DFT results

Within RPBE//rev-vdW-DF2, the reaction Ta(N(CH3)2)* → Ta(CH3NCH2)* + H* on Al-terminated Al3Ta(110) (remark: this method puts whole depositions too far uphill) is found to have a reaction energy with each species adsorbed separately of 0.72 eV.

SiFI(a) → SiF(a) + I(a) on the Si-terminated (111) face of NiSi$_2$ was studied in rev-vdW-DF2 (remark: not checked against measurements), where its reaction energy with each species adsorbed separately equals -0.13 eV.

the bond-breaking step that turns adsorbed CH$_3$NCH$_2$CHN(CH$_2$)CH$_3$ into adsorbed CH$_3$N(CH$_2$)CHCHNCH$_3$ plus hydrogen adatom on Co/Si-terminated CoSi(100) was studied in r2SCAN+rVV10//rev-vdW-DF2 (remark: not checked against measurements; the slab's lower magnetic state isn't used), where its reaction energy with each species adsorbed separately equals 0.01 eV.

Within rev-vdW-DF2, the dissociation of SiCl$_3$N(C(CH$_3$)(NCH(CH$_3$)$_2$))(CH(CH$_3$)$_2$)* into SiCl$_2$N(C(CH$_3$)(NCH(CH$_3$)$_2$))(CH(CH$_3$)$_2$)* and Cl* on Ni/Si-terminated NiSi(111) (remark: not checked against measurements; a lower, chelated state may have been missed) is found to have a reaction energy with each species adsorbed separately of -1.69 eV.

Within rev-vdW-DF2//r2SCAN+rVV10, the reaction Hf(NMe2)4 → C8H23HfN4* + H* (by C-H scission; Hf(NMe2)4 = tetrakis(dimethylamido)hafnium) at a full inhibitor layer of isopropanol (bound by iPrOH → C3H7O* + ½ H2; 3.8 per nm²), less one molecule per cell, on Ru (0001), bare (1.57 nm² cell) (remark: not checked against measurements; no path to this product was searched; the inhibitors move aside, over an unknown barrier) is found to have an adsorbed-product state energy with respect to the isolated reactants of -0.92 eV.

Within r2SCAN+rVV10, the reaction Hf(NMe2)4 → HfC8H24N4(H)* (in which the surface's O-H bond parts, with what it took from the surface in brackets; Hf(NMe2)4 = tetrakis(dimethylamido)hafnium) at a full inhibitor layer of trichloro(propyl)silane (bound by Si(nPr)Cl3 + H* → SiC3H7Cl2* + HCl; 2.5 per nm²), less one molecule per cell, on a-HfO$_2$ with a surface OH coverage of 6.7 per nm² (1.19 nm² cell) (remark: not checked against measurements; a product has no bond to the surface, and might desorb; one patch of a glass that a learned potential made) is found to have an adsorbed-product state energy with respect to the isolated reactants of -1.04 eV.

Within rev-vdW-DF2, transfer of one H atom from adsorbed cyclo[CH(SiH)CHCHCHCH] to the surface, giving cyclo[CH(Si)CHCHCHCH]*, on the silicon-terminated (10-12) facet of TaSi$_2$ (remark: not checked against measurements) is found to have a reaction energy with each species adsorbed separately of -0.21 eV.

Within optB88-vdW//r2SCAN+rVV10, the reaction [C5H7O2]* + Mo(cht)(CO)3 → [C5H7O2]Mo(cht)(CO)2* + CO (Mo(cht)(CO)3 = tricarbonyl(cycloheptatriene)molybdenum) at a full inhibitor layer of acetylacetone (enol) (bound by Hacac + NH2* → C5H7O2* + NH3; 3.4 per nm²), less one molecule per cell, on amorphous Si$_3$N$_4$, surface groups: 4.3 NH$_2$/nm² + 4.3 NH/nm² (1.16 nm² cell) (remark: not checked against measurements; its edge-sharing tetrahedra may be unusually reactive; one patch of a glass that a learned potential made; the slab has a lower form) is found to have an adsorbed-product state energy with respect to the isolated reactants of 0.12 eV and a ΔE$_r$ for non-interacting reactants going to non-interacting products of 0.33 eV.

Within optB88-vdW//rev-vdW-DF2, the bond-breaking step that turns adsorbed AlH$_3$Cl into adsorbed AlH$_3$ plus chlorine adatom on Al/Ir-terminated IrAl(110) (remark: this method puts whole depositions too far uphill; a bond is so stretched that an adsorbate may be little more than its pieces) is found to have a reaction energy with each species adsorbed separately of 0.49 eV.

the dissociation of adsorbed MoOBr$_2$ into adsorbed MoBr$_2$ and O on Mo(321) was studied in optB88-vdW//rev-vdW-DF2 (remark: this method puts whole depositions too far uphill; a pose with a barely broken bond is lower), where its reaction energy with each species adsorbed separately equals -0.57 eV.

The reaction HfCp(OMe)3 → Hf(C5H5)(OMe)2* + OMe* (HfCp(OMe)3 = (cyclopentadienyl)trimethoxohafnium) on Co (0001), bare (0.84 nm² cell) was studied in optB88-vdW//r2SCAN+rVV10 (remark: not checked against measurements), where its reaction energy before product desorption, relative to the separated reactants, with the surface annealed equals -1.68 eV.

cleavage of CHCHCH* into C$_2$H$_2$* and CH* on IrSi(011) terminated by Si (axis convention b < a < c) was studied in optB88-vdW//rev-vdW-DF2 (remark: not checked against measurements), where its reaction energy with each species adsorbed separately equals 1.24 eV.

The reaction Si-N + NH3 → Si-NH2 + H-N of one molecule with one Si-N bond in Si$_2$N$_2$O with an amorphous structure (at one 1.87 Å bond picked for a low product, with the attacked Si bonded to 1 O and 3 N, and the leaving N to 3 Si at angles of 89° and 153° to the bond) was studied in rev-vdW-DF2 on r2SCAN+rVV10 geometries (remark: the same calculation in r2SCAN+rVV10 missed its lab check on reaction energies; a learned potential made the glass), where its reaction energy relative to the gas-phase molecule and the pristine glass (negative = exothermic) equals -0.82 eV.

Within r2SCAN+rVV10, the reaction Si-CH3 + HF → Si-F + CH4 of one molecule with one Si-CH3 bond in organosilicate glass (SiCOH) with one methyl group to three Si (modelled as Si30C10O55H30) (at one 1.83 Å bond picked for a low transition state, with the attacked Si bonded to 3 O and 1 C, and the leaving C to 3 H and 1 Si at angles of 109°, 111° and 113° to the bond) (remark: this method missed its lab check on reaction energies; the glass is a bond-switching model) is found to have a reaction energy ΔE (from the isolated molecule and bare glass, byproduct released as gas, negative if favorable) of -1.49 eV.

The etch step *AlCl + *OH + HF(g) + HF(g) → *AlCl-F + HF(g) + H2O(g) (HF turning OH into H2O, with a second HF as the proton's relay) on chlorinated α-Al2O3(0001), with 5.1 terminal Cl and 5.1 bridging OH per nm² (1.37 nm² cell) was studied in HSE06-D3(BJ)//r2SCAN+rVV10 (remark: not checked against measurements; the product is barely a minimum), where its reaction energy from separated reactants to adsorbed products equals 0.60 eV.

Within rev-vdW-DF2, SiHOH(a) → OH(a) + SiH(a) on the (110) face of CsCl-prototype RuSi terminated by both Ru and Si (remark: not checked against measurements) is found to have a reaction energy with each species adsorbed separately of 0.84 eV.

The reaction H* + H* → H2(g) (recombinative desorption; both atoms leave one Si atom) with both atoms from the first of two neighbouring top atoms that aren't dimerised (SiH-H and SiH-H) on Si(001)-(2×1)-H surface with the in-plane lattice strained +3.0% from its unstrained value (2.51 nm² cell) was studied in HSE06-D3(BJ)//r2SCAN+rVV10 (remark: not checked against measurements), where its overall reaction energy, products separated equals 1.83 eV and its surface reaction energy excluding product desorption equals 1.85 eV.

the reaction CHOH* → COH* + H* on Mo/N-terminated β-Mo2N(001) was studied in RPBE//rev-vdW-DF2 (remark: not checked against measurements; the program warned about an electronic state), where its reaction energy with each species adsorbed separately equals -0.48 eV.

dissociation of adsorbed Al(Me-amd)(C$_2$H$_5$) into adsorbed Al(C$_2$H$_5$) and adsorbed Me-amd on the Al/Ni-terminated (110) surface of NiAl (Me-amd: N,N'-dimethylacetamidinate) was studied in RPBE//rev-vdW-DF2 (remark: this method puts whole depositions too far uphill), where its reaction energy with each species adsorbed separately equals 0.25 eV.

the bond-breaking step that turns adsorbed CCN into adsorbed C2 plus nitrogen adatom on Al/Rh-terminated RhAl(110) was studied in rev-vdW-DF2 (remark: not checked against measurements), where its reaction energy with each species adsorbed separately equals -0.14 eV.

the reaction Cu(cod)* → Cu(cyclo[CCH2CH2CHCHCH2CH2CH])* + H* on Al-terminated θ-CuAl2(001) (cod: 1,5-cyclooctadiene) was studied in rev-vdW-DF2 (remark: this method puts whole depositions too far uphill; the surface itself rearranges), where its reaction energy with each species adsorbed separately equals 0.32 eV.

Within RPBE//rev-vdW-DF2, the reaction SiH2Br* → SiH2* + Br* on Si-terminated ZrSi2(021) (axes c < a < b) (remark: not checked against measurements) is found to have a reaction energy with each species adsorbed separately of -0.50 eV.

the H-elimination step SiH$_2$OCH(CH$_2$N(CH$_3$)$_2$)(CH$_3$)(ad) → SiHOCH(CH$_2$N(CH$_3$)$_2$)(CH$_3$)(ad) + H(ad) on Ni(111) was studied in r2SCAN+rVV10//rev-vdW-DF2 (remark: not checked against measurements), where its reaction energy with each species adsorbed separately equals -0.33 eV.

Within r2SCAN+rVV10//rev-vdW-DF2, the bond-breaking step that turns adsorbed Ti(NH$_3$)Cl$_3$ into adsorbed Ti(NH$_3$)Cl$_2$ plus chlorine adatom on N/Ti-terminated TiN(100) (remark: this method puts whole depositions too far uphill) is found to have a reaction energy with each species adsorbed separately of 0.72 eV.

Within optB88-vdW//r2SCAN+rVV10, the reaction Ta(NtBu)(NMe2)3 → Ta(NMe2)3* + NtBu* (Ta(NtBu)(NMe2)3 = (tert-butylimido)tris(dimethylamido)tantalum) on W (110), bare (1.13 nm² cell) (remark: not checked against measurements) is found to have a reaction energy before product desorption, relative to the separated reactants, with the surface annealed of -4.88 eV.

The reaction O-H* + ZrCp(NMe2)3 → O-Zr(NMe2)3* + CpH (ZrCp(NMe2)3 = (cyclopentadienyl)tris(dimethylamido)zirconium) on a-SiO$_2$ with a surface OH coverage of 4.1 per nm² (1.45 nm² cell) was studied in optB88-vdW//r2SCAN+rVV10 (remark: not checked against measurements; includes a surface proton's move; one patch of a glass that a learned potential made; the slab has a lower form), where its adsorbed-product state energy with respect to the isolated reactants equals -1.47 eV, its ΔE$_r$ for non-interacting reactants going to non-interacting products equals -1.01 eV and its gaseous product desorption energy equals 0.46 eV.

Within optB88-vdW//r2SCAN+rVV10, the reaction HfCp(OMe)3 → Hf(C5H5)(OMe)2* + OMe* (HfCp(OMe)3 = (cyclopentadienyl)trimethoxohafnium) on amorphous WO$_3$ surface bearing 4.1 OH groups per square nanometer, a model of the native oxide on W metal (1.46 nm² cell) (remark: not checked against measurements; one patch of a glass that a learned potential made; other bonds change too) is found to have an adsorbed-product state energy with respect to the isolated reactants of -1.77 eV.

the dissociation of adsorbed CH$_3$CH$_2$O into adsorbed CH$_3$CHO and H on Cu(111) was studied in RPBE//rev-vdW-DF2 (remark: not checked against measurements), where its reaction energy with each species adsorbed separately equals 0.38 eV.

HCO(a) → CO(a) + H(a) on the Si-terminated (110) face of Mo$_3$Si was studied in RPBE//rev-vdW-DF2 (remark: not checked against measurements), where its reaction energy with each species adsorbed separately equals -0.69 eV.

the dissociation of adsorbed NHNH into adsorbed NHN and H on Pt(111) was studied in optB88-vdW//rev-vdW-DF2 (remark: not checked against measurements), where its reaction energy with each species adsorbed separately equals -0.20 eV.

Within rev-vdW-DF2//r2SCAN+rVV10, the reaction O-H* + HfCp(OMe)3 → O-Hf(OMe)3* + CpH (HfCp(OMe)3 = (cyclopentadienyl)trimethoxohafnium) on a-Ta$_2$O$_5$ with a surface OH coverage of 4.7 per nm² (1.27 nm² cell) (remark: not checked against measurements; one patch of a glass that a learned potential made; the slab has a lower form) is found to have an adsorbed-product state energy with respect to the isolated reactants of -1.39 eV, a ΔE$_r$ for non-interacting reactants going to non-interacting products of -1.07 eV and a gaseous product desorption energy of 0.32 eV.

Within RPBE//rev-vdW-DF2, the reaction CH2OH* → CH2* + OH* on Si-terminated tetragonal WSi2(112) (remark: not checked against measurements; the surface itself rearranges) is found to have a reaction energy with each species adsorbed separately of -1.31 eV.